PET-MAD (a learned potential) run on a Σ11(113) grain boundary in Ir with H in hole 1 and H in hole 2 and S for its roomy atom and Si for its tight atom, in a 2-fold cell finished: segregation energy per defect = -0.54 eV, boundary energy = -0.955 J/m², excess volume = 1.60 Å
PET-MAD (a learned potential) run on Σ9(114) boundary in molybdenum with sulfur occupying interstice 1 in a simulation cell 2 times the base size finished: segregation energy per defect = -2.40 eV, excess volume = 0.466 Å
DFT (r2SCAN) run on Σ5(210) boundary in Co with co-segregated H (interstitial positions 2 and 3) and P (small-volume substitutional position) finished: segregation energy per defect = -0.603 eV, boundary energy = -0.672 J/m², excess volume = 0.901 Å, specific resistance = 1.390 fΩ m²
PET-MAD (a learned potential, grain ang: 19, relaxed ang: 12) run on Σ3(112) grain boundary in W with H at interstitial sites 1 and 3 finished: segregation energy per defect = -0.551 eV, boundary energy = -0.702 J/m², excess volume = 0.360 Å
PET-MAD (a learned potential) run on Σ5(310) grain boundary in Cu with a vacancy at the loose site in a 3-fold supercell finished: segregation energy per defect = 0.0949 eV, boundary energy = 1.29 J/m², excess volume = 0.505 Å
PET-MAD (a learned potential) run on (110) twist grain boundary (Σ = 3) of Mo with O inserted interstitially in cavity 1 finished: segregation energy per defect = -1.91 eV, boundary energy = -0.798 J/m², excess volume = 0.291 Å
PET-OMATPES (a learned potential) run on Σ5(310) CSL boundary in Co (configuration 2) decorated with interstitial S in void 1 and interstitial B in void 3 finished: segregation energy per defect = -2.00 eV, boundary energy = -1.52 J/m², excess volume = 1.25 Å
DFT (r2SCAN) run on ruthenium (20-21) grain boundary co-doped with oxygen (interstitial site 1 and the loose substitutional site) and carbon (interstitial site 3) finished: segregation energy per defect = -1.45 eV, excess volume = 1.13 Å, specific resistance = 1.141 fΩ m²
PET-MAD (a learned potential) run on a Σ3(112) grain boundary in W with B in hole 1, in a 2-fold cell finished: segregation energy per defect = -1.47 eV, boundary energy = -0.217 J/m², excess volume = 0.339 Å
PET-MAD (a learned potential) run on a (10-15) grain boundary in Ru with S in hole 1 and C in hole 2 and S for its roomy atom finished: segregation energy per defect = -1.13 eV, boundary energy = 0.0477 J/m², excess volume = 0.963 Å
PET-OMATPES (a learned potential) run on Co Σ5(210) grain boundary with substitutional C at the tight site in a 4-fold supercell finished: segregation energy per defect = 0.196 eV, boundary energy = 1.55 J/m², excess volume = 0.272 Å
PET-MAD (a learned potential) run on a Σ5(310) grain boundary in Mo with O in hole 1 and C in hole 3 finished: segregation energy per defect = -2.02 eV, excess volume = 0.717 Å
PET-MAD (a learned potential) run on C-decorated (10-11) grain boundary of Ru (interstitial site no. 2) finished: segregation energy per defect = -0.602 eV, boundary energy = -0.333 J/m², excess volume = 0.443 Å
PET-MAD (a learned potential) run on iridium Σ11(332) boundary hosting oxygen in interstitial void no. 1 finished: segregation energy per defect = -1.99 eV, boundary energy = 0.33 J/m², excess volume = 0.479 Å
LDA (Quantum ESPRESSO, on a learned potential's structure) run on a Σ3(111) grain boundary in Mo with its tight atom taken out finished: segregation energy per defect = -3.04 eV
PET-MAD (a learned potential) run on a (11-21) grain boundary in Ru with S in hole 1 and S for its roomy atom and S for its tight atom finished: segregation energy per defect = -1.14 eV, boundary energy = -1.93 J/m², excess volume = 2.00 Å